non-crystalline In2O3, In atom (bonded to 5 O and 1 H; to 6 O without the defect; 2.04 Å from the defect) at interstitial H (charge -1; as H on metal; nearest metals In at 1.9 Å, In at 2.0 Å, In at 2.8 Å, In at 3.0 Å and In at 3.3 Å) | r²SCAN (remark: such values missed their lab check, which had only other elements; a learned potential made the glass; usually not the lowest form at this charge) | ¹¹⁵In quadrupolar coupling constant C_Q: -212 MHz | quadrupolar asymmetry: 0.83